Simulation summary

the Wulff shape of monoclinic (P21/c) Hf0.5Zr0.5O2, bare, built from the faces (-101), (-111), (001), (010), (011), (100), (101), (110), (111)
functional: r2SCAN+rVV10
remark: not checked against measurements
area share of the (011) faces: 1 %
area share of the (110) faces: 3 %
area share of the (101) faces: 0.0 %